{"formula": "Rh (rhodium metal)", "sg": "Fm-3m, #225", "case": "Cl bound to a monovacancy, relative to the vacancy-free host, Cl adjacent to 12 Rh, HCl as Cl source and H2 as by-product", "xc": "RPBE on rescaled r²SCAN geometries", "remark": "not checked against measurements", "solution energy E_sol excluding zero-point energy [eV]": 3.95, "energy of dissolution (r2SCAN ZPVE included) [eV]": 3.93}
{"formula": "Al7BN8", "sg": "Cm", "case": "Sn on Al's site, an ordered alloy, on the 4b site with 4 N neighbours at a mean 1.90 Å, with the pure elements as reservoirs", "xc": "HSE06", "remark": "not checked against measurements", "formation energy ΔEf with the Fermi level at the center of the bandgap [eV]": 4.09, "most stable charge state with the Fermi level at midgap [e]": 1, "E_f(q = +1, EF = E_VBM) [eV]": 1.56, "E_f(q = 0, EF = E_VBM) [eV]": 5.38, "E_f(q = -1, EF = E_VBM) [eV]": 9.25}
{"formula": "HfO2(-111) (monoclinic, hydroxylated, 2.3 terminal OH nm⁻² + 2.3 bridging OH nm⁻²)", "case": "C atom (bonded to 3 H and Si; one of 3 alike) of intact adsorbed trimethyl(pyrrolidino)silane, coverage 0.76 × 10¹⁴ cm⁻²", "xc": "r²SCAN+rVV10", "carbon–hydrogen bond length [Å]": 1.09, "carbon–silicon bond length [Å]": 1.87, "z − z(top heavy atom of the adsorbate-free surface) [Å]": 1.4}
{"formula": "Ge dangling bond back-bonded to two Ge and one O near the Al2O3/Ge(001) interface", "case": "0.3 Å into the Ge from interface 2, the lower (001) face of Ge against Al2O3, total charge 0, reaction: Ge• + H2 → Ge-H + H", "xc": "RPBE", "remark": "one path at one site in one model; the released atom ends up bonded, not free; an end point may not be fully relaxed; the path dips below its start; not checked against measurements", "formation energy of the initial state from the neutral dangling bond and gas-phase H2 [eV]": 0.74}